Computed values

We ran PET-OMat-S (machine-learned potential) on Al1 C1 Cr1 Ni2 (#123) (remark: without LO-TO splitting) and found that its maximum zone-center phonon frequency (no LO-TO splitting) is 680 cm-1. When Ti4FeZn (P4/mmm) is calculated with HSE06, the ΔH_f is -0.06 eV/atom. We ran r²SCAN on Co1 Ir2 Zr1 (#123) (-3.6% equibiaxial strain in (100), other strain components zero) and found that its mean nearest-neighbor separation is 2.640 Å, its d_min(Zr–first shell) is 2.640 Å and its maximum distance from Zr to its first-shell neighbors is 2.706 Å. We ran MACE-MPA-0 (machine-learned potential) on Pd1 Si1 Y2 (#11) and found that its ΔH_f is -0.85 eV/atom. When CH6N4O4 (P21/c) (at 8 GPa) is calculated with DD-r2SCANH (remark: doubtful: the step to a band edge, which was taken from another method's bands, may not hold here), the calculated bandgap energy is 4.68 eV. We ran GAM on Cd1 Pb2 S6 Sn3 (#12) (remark: doubtful: it includes the strain energy of another functional's geometry) and found that its ΔH_f is -0.30 eV/atom. We ran rev-vdW-DF2+U on Cs2CrClBr5 (I4mm) (+2.4% biaxial strain in the (001) plane, other dimensions held) and found that its magnetization M is 0.30 μB/atom. We ran HSE06 on Al2 Ca1 P2 (#194) and found that its ΔH_f is -0.85 eV/atom. When Al1 W1 Zr2 (#123) is calculated with r²SCAN, the density is 8.519 g/cm³, the mean nearest-neighbor separation is 2.905 Å, the lattice parameter a is 3.448 Å, the unit cell dimension c is 6.448 Å and the mean distance d_avg of the 14 nearest atoms from the Zr site is 3.116 Å. We ran PBEsol on Al2 S1 Se2 (#71) and found that its ΔH_f is -0.81 eV/atom. We ran PBEsol on BaSrCr4O8 (P-31m) and found that its magnetization M is 0.86 μB/atom. When Cu2 Nb2 S5 Se1 (#8) is calculated with SevenNet-0 (machine-learned potential), the lowest ω_opt(Γ) (< 0 if imaginary) is 70.72 cm-1. When monoclinic benzene (C6H6) (#14) (P = 2 GPa) is calculated with LDA, the CBM effective mass is 1.00 m_e. We ran HSE06+D3 on C10H15N3O8 (#1) (P = 2 GPa) and found that its maximum distance from N to its first-shell neighbors is 1.040 Å and its ΔV/V is -8.184 %. When Ge1 Pb5 S3 Se3 (#123) is calculated with HSE06, the mean atomic volume is 26.9 Å³/atom. When MnFe2Co4Ni2 (P3m1) (on the lattice of MnFe2Co4Pd2) is calculated with PBEsol (remark: doubtful), the calculated bandgap energy is 0.00 eV. We ran r2SCAN50 on Sc2YAlN4 (Cm) and found that its calculated bandgap energy is 4.09 eV. When Al2 Co1 Cu6 Ru3 (#8) (uniaxial strain ∥ [010]: +1.5%) is calculated with PET-OMat-S (machine-learned potential), the mean atomic volume is 12.7 Å³/atom. We ran r²SCAN on Cd2 Ni1 O3 (#164) (moments aligned ↑↑↓↓) and found that its magnetization M is 0.00 μB/atom. We ran PBEsol on Pb2 Si1 Sn3 (#156) and found that its N(E) within ~0.4 eV of E_F is 0.207 states/eV per atom. We ran PBEsol on In4 Pd1 Pt3 (#229) (uniaxial strain ∥ [110]: +1.5%) and found that its N(E) within ~0.2 eV of E_F is 0.352 states/eV per atom, its strain energy E_s is 0.432 meV atom⁻¹ and its σ_uniaxial (tensile > 0) is 0.785 GPa. We ran r²SCAN on C1 Si2 Ti2 V2 (#8) (P = 6 GPa) and found that its N(E) within ~0.2 eV of E_F is 0.599 states/eV per atom. We ran r²SCAN on In2 O3 (#36) (biaxial ε_∥ = +3%, (001) plane) (remark: doubtful) and found that its hole effective mass (harmonic mean over directions) is 2.686 m_e. When Au3 Cr1 Pd4 (#139) (moments aligned ferromagnetically) is calculated with r²SCAN, the N(E) within ~0.4 eV of E_F is 0.662 states/eV per atom, the spin polarization near the Fermi level is 42.13 % and the maximum local spin moment is 3.491 Bohr magnetons.